First-principles data

1. Cl3 La1 (space group P6_3/mmc, no. 194): r2SCAN+rVV10 density 3.13 g/cm³, energy above competing phases 228 meV/atom, cohesive energy 4.68 eV/atom [experiment: Cl3 La1 (P63/m): density = 3.86 g/cm³ (single crystal), cohesive energy = 4.84 eV per atom (heats of formation)]
2. B2 F7 Tl1 (space group R-3m, no. 166): r2SCAN0 theoretical band gap 8.72 eV